Calculated properties

1. monoclinic ZrO2 in P21/c, Hf on Zr's site next to N on O's site, charge +2, spin 1/2, on the O site with 3 Zr at a mean 2.09 Å, about C1 symmetry, nucleus: Zr with 7 O at 2.07 to 2.31 Å, 3.15 Å from the atom with the most spin: HSE06 (remark: the isotropic part is numerically unsure by about 3 MHz; the isotropic part lacks core polarization) A(⁹¹Zr) principal value (smallest in magnitude) -10.5 MHz, intermediate-magnitude principal value of the ⁹¹Zr hyperfine tensor -10.6 MHz, A(⁹¹Zr) principal value (largest in magnitude) -16.1 MHz